Calculated properties

When Ta4MoSSe9 (R3m) is calculated with rVV10, the atomic volume is 22.2 Å3/atom.
We ran RPA@r2SCAN on Ti2PSb (P6_3/mmc) and found that its enthalpy of formation is -0.96 eV per atom.
When As2S3 (P-1) (+2% biaxial strain in the (001) plane, other dimensions held) is calculated with rev-vdW-DF2, the orientationally averaged effective hole mass (harmonic average) is 1.260 m₀, the energy relative to the unstrained structure is 2.947 meV atom⁻¹ and the average in-plane stress (tensile positive) is 0.998 GPa.
We ran PET-OMat-S (machine-learned potential) on RbKNaP (P6_3mc) and found that its enthalpy of formation is -0.25 eV per atom.
When Al3B2As4Sb (Cm) is calculated with BEEF-vdW, the computed E_gap is 0.92 eV.
When Ti2CrGa2 (P4/mbm) is calculated with PBEsol+SOC, the computed E_gap is 0.00 eV.
When Co3Pd4Ni (Pmm2) (+1% uniaxial deformation along [010], cell otherwise fixed) is calculated with HSE06 hybrid DFT, the density of states within about 0.2 eV of the Fermi energy is 0.386 states/eV per atom, the spin polarization near the Fermi level is -47.25 % and the maximum spin magnetic moment on a single atom is 2.446 μB.
We ran GGA-PBEsol on Pt7Mn4 (P-1) (remark: not the ground state) and found that its atomic volume is 14.5 Å3/atom.